Calculated properties

crystal	space group	system	functional	remark	result
cubic CdLa2Si	Fm-3m	-	MACE-MPA-0 (machine-learned potential)	without LO-TO splitting	maximum zone-center phonon frequency (no LO-TO splitting) 166 cm^-1
K2MgTe2	Ibam	on the lattice of K2CdTe2	DFT-PBEsol	-	total (electronic + ionic) dielectric constant 8.8
Mg2Si2PSb3	C2	-	mBEEF	-	ΔE_f -0.17 eV/atom
zinc-blende BeSe	F-43m	+3% shear strain between [001] and [110]	DFT-r2SCAN	-	ΔE vs. the undeformed cell 3.398 meV/atom; shearing stress (τ) 2.103 GPa
tetragonal Li2CaSr3	P4/mmm	-	SevenNet-0 (machine-learned potential)	-	stiffness matrix element C44 7.46 GPa; Voigt-Reuss-Hill Poisson ratio ν_VRH 0.276; polycrystalline P-wave velocity 3.016 km s⁻¹; transverse elastic wave velocity in the polycrystal 1.677 km s⁻¹; θ_D^el 160.4 K
monoclinic Sr3Ba3AsP2Br3	Cm	-	optB88-vdW	-	theoretical bandgap energy 1.38 eV
Ir2Si	P-62m	-	HISS	without LO-TO splitting	maximum zone-center phonon frequency (no LO-TO splitting) 460 cm^-1
ScAg2Si2	I4/mmm	-	DFT-HSE06	-	B_0 108 GPa
Cs2MgSiTe4	I-42m	-	rMS-RPBEl	-	ΔE_f -0.76 eV/atom
Ba4N2HCl	R-3m	-	MACE-MPA-0 (machine-learned potential)	-	B_0 37 GPa
rhombohedral CrAuO2	R-3m	-	BEEF-vdW	not the ground state	largest single-site spin moment (m_max) 2.863 Bohr magnetons
rhombohedral V2TaC2	R-3m	on the lattice of HfV2C2	DFT-r2SCAN	-	wavenumber of the lowest-lying optical phonon at the Brillouin zone centre (negative if imaginary) 149.0 cm^-1
tetragonal Sr2K2AsP	P-4m2	on the lattice of K2Ba2AsP	DFT-r2SCAN	-	total (electronic + ionic) dielectric constant 10.4
monoclinic Sn2Cd2AsSb3	C2	-	DFT-PBEsol	-	ΔE_f -0.01 eV/atom
monoclinic AuAg2RbS2	C2/m	+0.8% biaxial strain in the (010) plane	DFT-r2SCAN	-	wavenumber of the lowest-lying optical phonon at the Brillouin zone centre (negative if imaginary) 47.10 cm^-1; direction-averaged optical dielectric constant 4.826; directionally averaged long-wavelength refractive index 2.197
BaTi2P2	I4/mmm	-	DFT-HSE06	-	ΔE_f -1.15 eV/atom
monoclinic Au5Ge	C2/m	-	DFT-HSE06	doubtful: it relaxed to a cell whose proportions differ from the given one's by over 8%	theoretical bandgap energy 0.00 eV
tetragonal EuFCl	P4/nmm	-	DD-PBE0	-	largest single-site spin moment (m_max) 6.855 Bohr magnetons
tetragonal SiGe3O8	P-4	-1.2% biaxial strain in the (001) plane	DFT-HSE06	-	theoretical bandgap energy 6.17 eV
tetragonal MgNaBN2	I-4m2	-	DFT-r2SCAN	-	electron effective mass m* 0.45 mₑ
tetragonal HfO2	-	+3.6% shear strain between [001] and [110]	DFT-r2SCAN	-	ΔE vs. the undeformed cell 0.824 meV/atom; shearing stress (τ) 0.671 GPa
tetragonal SnPdMg5	P4/mmm	-	DFT-PBEsol	-	electronic density of states near the Fermi level (within about 0.2 eV) 0.278 states/eV per atom; shear modulus (VRH average) 32.26 GPa; Young's modulus E in the Hill approximation 80.69 GPa; stiffness matrix element C11 104.2 GPa; stiffness matrix element C12 16.79 GPa; stiffness matrix element C13 40.75 GPa
tetragonal AlGa2BP4	I-42m	-	DFT-r2SCAN	-	ΔE_f -0.47 eV/atom
Z-phase TaCrN	P4/nmm	-	DFT-HSE06	doubtful	electronic density of states near the Fermi level (within about 0.4 eV) 0.233 states/eV per atom